First-principles data

r²SCAN run on Hf3SSe4Te (No. 156) (remark: doubtful: it includes the strain energy of another functional's geometry) finished: formation energy = -1.5 eV per atom
PBEsol run on CuPdNiGa (No. 216) (remark: doubtful: it includes the strain energy of another functional's geometry) finished: formation energy = -0.3 eV per atom
PBE run on SnSi3C4 (P3m1) finished: formation energy = 0.1 eV per atom
PBEsol run on CuPt-ordered Ga2AsSb (R3m) finished: formation energy = -0.2 eV per atom
PBE run on Li2ZrWO6 (No. 146) (remark: doubtful: it includes the strain energy of another functional's geometry) finished: formation energy = -2.6 eV per atom
PET-MAD-S 1.6 (machine-learned potential) run on HgSiBi2 (No. 156) finished: formation energy = 0.3 eV per atom
PBE run on Zn2LaSbO6 (No. 148) finished: formation energy = -1.9 eV per atom
PBE run on Li2TaNbO6 (No. 146) finished: formation energy = -2.6 eV per atom